DFT results

## orthorhombic zinc tin oxide (ZnSnO2) (Pbca), wavelength: 589
HSE06 results
n(589 nm, HSE06): 2.20
optical birefringence at a wavelength of 589 nm based on the HSE06 electronic structure: 0.012

## cubic Mg2GeO4 (Fd-3m), wavelength: 589
HSE06 results
n(589 nm, HSE06): 1.74
optical birefringence at a wavelength of 589 nm based on the HSE06 electronic structure: 0.000

## Cu4Mg2HfTiO8 (C2), wavelength: 589
HSE06 results
n(589 nm, HSE06): 2.25
optical birefringence at a wavelength of 589 nm based on the HSE06 electronic structure: 0.170

## triclinic Be4Si11H21 (P-1), wavelength: 589
HSE06 results
n(589 nm, HSE06): 2.03
optical birefringence at a wavelength of 589 nm based on the HSE06 electronic structure: 0.506

## monoclinic lithium barium tungsten oxide (Li2BaW2O8) (C2/c), wavelength: 589
HSE06 results
n(589 nm, HSE06): 1.76
optical birefringence at a wavelength of 589 nm based on the HSE06 electronic structure: 0.047